DFT results

According to DFT-PBEsol, In3GaAl2N6 (No. 156) (under biaxial strain of +2.4% in the (11-20) plane) (remark: doubtful: the gap is so narrow that the bands may be inverted) has a hole eff. mass (directional harmonic avg.) of 0.196 m₀.
According to rev-vdW-DF2, LiSbO2 (No. 99) (uniaxial strain ∥ [110]: -1.6%) (remark: without LO-TO splitting) has a top zone-centre optical mode of 545 cm⁻¹.
At the DFT (LDA) level, In2GaAlSb4 (No. 25) (uniaxial strain ∥ [010]: +2%) shows an a of 4.437 angstrom, a lattice constant b of 9.058 angstrom, a lattice constant c of 6.200 angstrom, a crystal density of 5.420 g/cm³, a nearest-neighbor distance averaged over all atoms of 2.691 angstrom and a min. Sb–1NN distance of 2.654 angstrom.
According to DFT-PBEsol, ordered Al0.5In0.5N (No. 156) has a VRH shear modulus G of 76.06 GPa, a polycrystalline Young's modulus (Hill) of 197.3 GPa, an elastic stiffness constant C11 of 264.0 GPa, an elastic stiffness constant C12 of 109.4 GPa and an elastic stiffness constant C13 of 96.15 GPa.